DFT results

r²SCAN predicts that CdCsP (P6₃/mmc, hexagonal) has a theoretical density of 4.66 g/cc and an E_coh of 2.17 eV/atom.
r²SCAN predicts that VCo3B2 (P6/mmm) (no spin) has a theoretical density of 7.42 g/cc, an E_coh of 5.33 eV/atom and a N(EF) of 0.69 per eV per atom.
r²SCAN gives BiCsF₄ (R-3m, rhombohedral) a theoretical density of 5.84 g/cc, a signed distance to the hull of all other phases (positive above) of 41 meV per atom and an E_coh of 3.81 eV/atom.
r²SCAN gives MnIn3P4 (I-42m) a theoretical density of 4.45 g/cc, a signed distance to the hull of all other phases (positive above) of 119 meV per atom, an E_coh of 3.30 eV/atom and a N(EF) of 0.32 per eV per atom.